First-principles data

Formula, System, Functional, Remark, log10(k/s⁻¹) for barrier crossing from the adsorbed state at 25 °C, log10(k/s⁻¹) for barrier crossing from the adsorbed state at 250 °C, log10(k/s⁻¹) for barrier crossing from the adsorbed state at 600 °C
β-Si3N4(0001) surface with 6.0 NH2 groups and 6.0 NH groups per nm², "etch step (*N)2(*NH)GeF + HCl(g) → (*N)2GeClF···*NH2 (HCl adding across the Ge-N back bond (to *NH); Ge in place of the reacting Si atom), 1.50 nm² cell", transition-state theory on HSE06-D3(BJ)//r²SCAN+rVV10, r2SCAN+rVV10 missed its lab check on barriers; a higher saddle may lie on the way; a proton is already shared or passed in the adsorbed state, -7.1, 1.6, 6.3